DFT results

r2SCAN gives a Zn atom (bonded to 4 O; 3.17 Å from the defect) at an O vacancy with two H 3.4 and 5.8 Å away (charge +2; as one H on metal and a hydroxyl; the missing O was bonded to 2 Ga and 1 Zn; the metals nearest to the vacant site are Ga at 1.7 Å, Ga at 2.0 Å, Zn at 2.2 Å, Ga at 3.3 Å and Zn at 3.4 Å) in amorphous Ga-Zn oxide (Ga:Zn = 2:1) (remark: not checked against measurements; a learned potential made the glass; includes a lasting rearrangement of the glass; without the cell's charged background, about 0.2 eV higher per unit of positive charge; with the core hole its sign may differ) an initial-state Zn 1s binding-energy shift (relative to its element's mean in the defect-free film) of -0.04 eV and an initial-state Zn 1s binding-energy shift (relative to the same atom without the defect) of 0.28 eV.
r2SCAN predicts that a Zn atom (bonded to 4 O; 3.80 Å from the defect) at an O vacancy holding one H (charge -1; as H on metal; the missing O was bonded to 3 Zn; nearest metals Zn at 1.7 Å, Zn at 1.7 Å, Zn at 2.8 Å, Zn at 3.1 Å and In at 3.1 Å) in amorphous In-Zn oxide (In:Zn = 1:2) (remark: not checked against measurements; a learned potential made the glass; it may ionize in a larger cell; metals trap two of the electrons, and in HSE06 such forms are almost never as stable as charge +1; includes a lasting rearrangement of the glass; without the cell's charged background, about 0.2 eV higher per unit of positive charge; with the core hole its sign may differ) has an initial-state Zn 1s binding-energy shift (relative to its element's mean in the defect-free film) of 0.01 eV and an initial-state Zn 1s binding-energy shift (relative to the same atom without the defect) of -0.03 eV.
r2SCAN gives a Zn atom (bonded to 4 O; 2.29 Å from the defect) at interstitial H (charge +1; as a hydroxyl; nearest metals Zn at 2.3 Å, Zn at 2.3 Å, Zn at 2.4 Å, Zn at 2.6 Å and Zn at 2.9 Å) in Ga-Zn-O in the amorphous phase (Ga:Zn at. ratio 1:5) (remark: not checked against measurements; a learned potential made the glass; without the cell's charged background, about 0.2 eV higher per unit of positive charge; with the core hole its sign may differ) an initial-state Zn 1s binding-energy shift (relative to its element's mean in the defect-free film) of -0.01 eV and an initial-state Zn 1s binding-energy shift (relative to the same atom without the defect) of 0.32 eV.
r2SCAN predicts that a Zn atom (bonded to 4 O; 3.74 Å from the defect) at an O vacancy with one H 2.5 Å away (charge -1; as H on metal; the missing O was bonded to 2 Ga and 1 Zn; the metals nearest to the vacant site are Ga at 1.4 Å, Zn at 1.6 Å, Ga at 2.9 Å, Ga at 3.4 Å and Zn at 3.4 Å) in amorphous InGaZnO_x (In/Ga/Zn molar ratio 2/3/1) (remark: not checked against measurements; a learned potential made the glass; metals trap two of the electrons, and in HSE06 such forms are almost never as stable as charge +1; without the cell's charged background, about 0.2 eV higher per unit of positive charge; with the core hole its sign may differ) has an initial-state Zn 1s binding-energy shift (relative to its element's mean in the defect-free film) of -0.11 eV and an initial-state Zn 1s binding-energy shift (relative to the same atom without the defect) of -0.10 eV.
r2SCAN predicts that a Zn atom (bonded to 4 O; 3.04 Å from the defect) at an O vacancy holding one H (charge +1; as H on metal; the missing O was bonded to 2 In and 1 Zn; nearest metals Zn at 2.0 Å, In at 2.1 Å, In at 2.5 Å, Zn at 2.8 Å and Zn at 3.2 Å) in amorphous In-Zn oxide (In:Zn = 1:5) (remark: not checked against measurements; a learned potential made the glass; without the cell's charged background, about 0.2 eV higher per unit of positive charge; with the core hole its sign may differ) has an initial-state Zn 1s binding-energy shift (relative to its element's mean in the defect-free film) of -0.35 eV and an initial-state Zn 1s binding-energy shift (relative to the same atom without the defect) of 0.04 eV.
r2SCAN gives a Zn atom (bonded to 4 O; 3.72 Å from the defect) at an O vacancy holding two H (charge +2; as one H on metal and a hydroxyl; the missing O was bonded to 2 In and 2 Zn; nearest metals In at 2.1 Å, In at 2.2 Å, Zn at 2.6 Å, Zn at 3.1 Å and Zn at 3.2 Å) in amorphous In-Ga-Zn oxide (In:Ga:Zn = 2:1:3) (remark: not checked against measurements; a learned potential made the glass; without the cell's charged background, about 0.2 eV higher per unit of positive charge; with the core hole its sign may differ) an initial-state Zn 1s binding-energy shift (relative to its element's mean in the defect-free film) of 0.23 eV and an initial-state Zn 1s binding-energy shift (relative to the same atom without the defect) of 0.31 eV.
r2SCAN predicts that a Zn atom (bonded to 3 O; to 4 O without the defect; 1.89 Å from the defect) at an O vacancy (charge 0; the missing O was bonded to 2 Ga and 1 Zn; nearest metals Ga at 1.5 Å, Ga at 1.6 Å, Zn at 1.9 Å, Ga at 3.5 Å and Zn at 3.5 Å) in amorphous InGaZnO_x (In/Ga/Zn molar ratio 1/3/2) (remark: not checked against measurements; a learned potential made the glass; with the core hole its sign may differ) has an initial-state Zn 1s binding-energy shift (relative to its element's mean in the defect-free film) of 1.07 eV and an initial-state Zn 1s binding-energy shift (relative to the same atom without the defect) of 0.82 eV.
r2SCAN gives a Zn atom (bonded to 3 O; to 4 O without the defect; 1.68 Å from the defect) at an O vacancy (charge 0; the missing O was bonded to 2 Ga and 1 Zn; nearest metals Ga at 1.6 Å, Zn at 1.7 Å, Ga at 2.2 Å, Ga at 2.6 Å and In at 3.3 Å) in amorphous In-Ga-Zn oxide (In:Ga:Zn = 1:4:1) (remark: not checked against measurements; a learned potential made the glass; with the core hole its sign may differ) an initial-state Zn 1s binding-energy shift (relative to its element's mean in the defect-free film) of 0.31 eV and an initial-state Zn 1s binding-energy shift (relative to the same atom without the defect) of 0.63 eV.
r2SCAN gives a Zn atom (bonded to 4 O; 2.48 Å from the defect) at interstitial H (charge +1; as a hydroxyl; nearest metals Zn at 2.5 Å, In at 2.6 Å, In at 2.6 Å, Zn at 2.7 Å and In at 2.8 Å) in In-Zn-O in the amorphous phase (In:Zn at. ratio 2:1) (remark: not checked against measurements; a learned potential made the glass; without the cell's charged background, about 0.2 eV higher per unit of positive charge; with the core hole its sign may differ) an initial-state Zn 1s binding-energy shift (relative to its element's mean in the defect-free film) of 0.06 eV and an initial-state Zn 1s binding-energy shift (relative to the same atom without the defect) of 0.12 eV.
r2SCAN predicts that a Zn atom (bonded to 4 O; 2.90 Å from the defect) (the higher in shift of 2 such) at interstitial H (charge -1; as H on metal; nearest metals Zn at 1.6 Å, Zn at 1.8 Å, Ga at 2.8 Å, Zn at 2.9 Å and Zn at 2.9 Å) in Ga-Zn-O in the amorphous phase (Ga:Zn at. ratio 1:1) (remark: not checked against measurements; a learned potential made the glass; usually not the lowest form at this charge; without the cell's charged background, about 0.2 eV higher per unit of positive charge; with the core hole its sign may differ) has an initial-state Zn 1s binding-energy shift (relative to its element's mean in the defect-free film) of 0.37 eV and an initial-state Zn 1s binding-energy shift (relative to the same atom without the defect) of 0.05 eV.
r2SCAN gives a Zn atom (bonded to 4 O; to 3 O without the defect; 2.74 Å from the defect) at interstitial H (charge -1; as a hydroxyl; nearest metals Ga at 2.4 Å, Zn at 2.4 Å, Zn at 2.5 Å, Zn at 2.6 Å and Zn at 2.7 Å) in Ga-Zn-O in the amorphous phase (Ga:Zn at. ratio 1:2) (remark: not checked against measurements; a learned potential made the glass; metals trap two of the electrons, and in HSE06 such forms are almost never as stable as charge +1; without the cell's charged background, about 0.2 eV higher per unit of positive charge; with the core hole its sign may differ) an initial-state Zn 1s binding-energy shift (relative to its element's mean in the defect-free film) of 0.48 eV and an initial-state Zn 1s binding-energy shift (relative to the same atom without the defect) of -0.34 eV.
r2SCAN gives a Zn atom (bonded to 4 O; 2.27 Å from the defect) at interstitial H (charge -1; as a hydroxyl; nearest metals Zn at 2.3 Å, Zn at 2.4 Å, Ga at 2.6 Å, Zn at 2.6 Å and In at 3.0 Å) in amorphous InGaZnO_x (In/Ga/Zn molar ratio 1/3/6) (remark: not checked against measurements; a learned potential made the glass; metals trap two of the electrons, and in HSE06 such forms are almost never as stable as charge +1; includes a lasting rearrangement of the glass; without the cell's charged background, about 0.2 eV higher per unit of positive charge; with the core hole its sign may differ) an initial-state Zn 1s binding-energy shift (relative to its element's mean in the defect-free film) of -0.27 eV and an initial-state Zn 1s binding-energy shift (relative to the same atom without the defect) of -0.15 eV.
r2SCAN predicts that a Zn atom (bonded to 4 O; 2.58 Å from the defect) at an O vacancy with one H 2.3 Å away (charge -1; as H on metal; the missing O was bonded to 3 In and 1 Ga; the metals nearest to the vacant site are In at 1.9 Å, In at 1.9 Å, Ga at 2.1 Å, In at 2.6 Å and Ga at 3.6 Å) in amorphous InGaZnO4 (remark: not checked against measurements; a learned potential made the glass; it may ionize in a larger cell; metals trap two of the electrons, and in HSE06 such forms are almost never as stable as charge +1; without the cell's charged background, about 0.2 eV higher per unit of positive charge; with the core hole its sign may differ) has an initial-state Zn 1s binding-energy shift (relative to its element's mean in the defect-free film) of -0.34 eV and an initial-state Zn 1s binding-energy shift (relative to the same atom without the defect) of 0.15 eV.
r2SCAN predicts that a Zn atom (bonded to 4 O; to 5 O without the defect; 2.18 Å from the defect) at an O vacancy with one H 3.1 Å away (charge -1; as H on metal; the missing O was bonded to 1 In, 1 Ga and 2 Zn; the metals nearest to the vacant site are In at 1.7 Å, In at 2.1 Å, Zn at 2.2 Å, Ga at 2.7 Å and Zn at 3.2 Å) in amorphous InGaZnO_x (In/Ga/Zn molar ratio 1/1/2) (remark: not checked against measurements; a learned potential made the glass; metals trap two of the electrons, and in HSE06 such forms are almost never as stable as charge +1; includes a lasting rearrangement of the glass; without the cell's charged background, about 0.2 eV higher per unit of positive charge; with the core hole its sign may differ) has an initial-state Zn 1s binding-energy shift (relative to its element's mean in the defect-free film) of 0.33 eV and an initial-state Zn 1s binding-energy shift (relative to the same atom without the defect) of 0.57 eV.
r2SCAN gives a Zn atom (bonded to 4 O; 2.83 Å from the defect) at interstitial H (charge -1; as a hydroxyl; nearest metals In at 2.4 Å, In at 2.5 Å, Zn at 2.6 Å, Zn at 2.8 Å and In at 3.0 Å) in amorphous In-Zn oxide (In:Zn = 1:3) (remark: not checked against measurements; a learned potential made the glass; it may ionize in a larger cell; metals trap two of the electrons, and in HSE06 such forms are almost never as stable as charge +1; without the cell's charged background, about 0.2 eV higher per unit of positive charge; with the core hole its sign may differ) an initial-state Zn 1s binding-energy shift (relative to its element's mean in the defect-free film) of -0.05 eV and an initial-state Zn 1s binding-energy shift (relative to the same atom without the defect) of -0.17 eV.
r2SCAN gives a Zn atom (bonded to 4 O; 2.96 Å from the defect) at interstitial H (charge +1; as a hydroxyl; nearest metals Zn at 2.3 Å, Zn at 2.3 Å, Zn at 2.6 Å, Zn at 2.9 Å and In at 3.0 Å) in In-Zn-O in the amorphous phase (In:Zn at. ratio 1:1) (remark: not checked against measurements; a learned potential made the glass; without the cell's charged background, about 0.2 eV higher per unit of positive charge; with the core hole its sign may differ) an initial-state Zn 1s binding-energy shift (relative to its element's mean in the defect-free film) of -0.13 eV and an initial-state Zn 1s binding-energy shift (relative to the same atom without the defect) of 0.11 eV.
r2SCAN predicts that a Zn atom (bonded to 4 O; 3.76 Å from the defect) at an O vacancy holding one H (charge -1; as H on metal; the missing O was bonded to 2 In and 2 Zn; nearest metals Zn at 1.8 Å, In at 1.9 Å, In at 1.9 Å, Zn at 2.5 Å and Zn at 3.1 Å) in amorphous InGaZnO_x (In/Ga/Zn molar ratio 5/1/6) (remark: not checked against measurements; a learned potential made the glass; the structure isn't a minimum in HSE06; metals trap two of the electrons, and in HSE06 such forms are almost never as stable as charge +1; without the cell's charged background, about 0.2 eV higher per unit of positive charge; with the core hole its sign may differ) has an initial-state Zn 1s binding-energy shift (relative to its element's mean in the defect-free film) of -0.46 eV and an initial-state Zn 1s binding-energy shift (relative to the same atom without the defect) of 0.22 eV.
r2SCAN gives a Zn atom (bonded to 3 O; to 4 O without the defect; 2.48 Å from the defect) at an O vacancy holding two H (charge +2; as one H on metal and a hydroxyl; the missing O was bonded to 3 In and 1 Zn; nearest metals In at 2.1 Å, In at 2.2 Å, Zn at 2.7 Å, In at 2.7 Å and Zn at 2.9 Å) in amorphous InGaZnO_x (In/Ga/Zn molar ratio 3/1/1) (remark: not checked against measurements; a learned potential made the glass; without the cell's charged background, about 0.2 eV higher per unit of positive charge; with the core hole its sign may differ) an initial-state Zn 1s binding-energy shift (relative to its element's mean in the defect-free film) of 0.94 eV and an initial-state Zn 1s binding-energy shift (relative to the same atom without the defect) of 0.96 eV.